HSE06@PBE predicts that Y₂GeSiO₇ (space group Pm) has a computed minimum direct energy gap of 5.992 eV.
GW (G0W0 from PBE) predicts that galena (PbS) (space group Fm3̄m) (ε_[001] = -0.75%, uniaxial) has a computed minimum direct energy gap of 0.596 eV. Experiment gives unstrained PbS (rocksalt, Fm-3m) a smallest direct gap of 0.41 eV (300 K).
GFN1-xTB (tight binding) predicts that 21R-SiC (space group R3m) (ε_[0001] = +0.75%, uniaxial) has a computed minimum direct energy gap of 2.963 eV. In the lab, unstrained SiC (cubic, F-43m) shows a smallest direct gap of 6.0 eV (300 K).
DFT-HSE06 gives Cs6OCl4 (space group R-3c) (+2% biaxial strain in the (0001) plane, other dimensions held) a computed minimum direct energy gap of 3.002 eV.
PBE0 predicts that cubic SrTiO3 (space group Pm-3m) (+1.5% biaxial strain in the (111) plane) has a computed minimum direct energy gap of 4.245 eV. Experimentally, unstrained SrTiO3 (cubic perovskite, Pm-3m) has a smallest direct gap of 3.75 eV (Γ-Γ).
GW (G0W0 from PBE) gives In₂GaAlO₆ (space group P6̄m2) a computed minimum direct energy gap of 3.787 eV.
DFT-PBEsol gives PbSi₇C₈ (space group P3m1) (remark: doubtful: the gap is so narrow that the bands may be crossed or inverted) a computed minimum direct energy gap of 0.927 eV.
DFT-PBEsol gives BaAl₂ZrO₆ (space group R32) a computed minimum direct energy gap of 3.095 eV.
r2SCAN+rVV10 predicts that BaHCl (space group P4/nmm) has a computed minimum direct energy gap of 3.661 eV.
GW (G0W0 from PBE) gives GeSi3 (space group P-4m2) a computed minimum direct energy gap of 1.173 eV.
DFT-HSE06 predicts that ZrSnS₄ (space group P3̄m1) (lattice parameters set to TiSnS₄ values) has a computed minimum direct energy gap of 2.031 eV.
DFT-PBE gives half-Heusler TiPtGe ((111) in-plane biaxial strain of -0.5%) a computed minimum direct energy gap of 1.750 eV.